orthorhombic ordered In0.5Al0.5BSb2 (#25) was studied in PBEsol, where its DOS within ~0.4 eV of EF equals 0.129 states/eV per atom, its Voigt–Reuss–Hill shear modulus equals 35.16 GPa, its polycrystalline Young's modulus (Hill) equals 89.74 GPa, its maximum zone-centre phonon frequency ω_max of the modelled cell equals 503.4 1/cm, its polycrystalline Poisson's ratio ν (Hill average) equals 0.276 and its HV (empirical estimate) equals 5.309 GPa.

Within LDA, tetragonal ordered Al3Mo0.5W0.5Co2 (#139) (lattice fixed to that of Ti6MoWCo4) is found to have a DOS within ~0.4 eV of EF of 0.793 states/eV per atom, a spin polarization P close to the Fermi level of 0.71 % and a largest on-site spin moment of 0.374 Bohr magnetons.